At the r²SCAN+rVV10 on rescaled rev-vdW-DF2 geometries level, outward diffusion of F at the Sc-terminated ScSi(010) surface (axes c < a < b, the most weakly bound atom of an adsorbed layer of 10.3 F atoms/nm² (6 per cell), with the others left on the surface, from its most stable site up to 2.15 Å deep to that on the surface) (remark: not checked against measurements; metastable, as a structure with another adatom moved lies lower; the saddle leads to a state with another adatom moved; not the effective barrier, as the route passes a lower minimum that would trap the atom) shows a transition-state energy relative to the initial state, excluding zero-point energy of 0.15 eV.
According to RPBE on rescaled rev-vdW-DF2 geometries, outward oxygen transport at the (100)-oriented copper surface (most weakly bound atom of a 5.1 atoms/nm² O adlayer (3 per cell), the rest remaining adsorbed, from its most stable site at a depth of 2.15–4.3 Å to its most stable subsurface site within 2.15 Å of the surface) (remark: not checked against measurements; not the effective barrier, as the route passes a lower minimum that would trap the atom) has a transition-state energy relative to the initial state, excluding zero-point energy of 0.26 eV.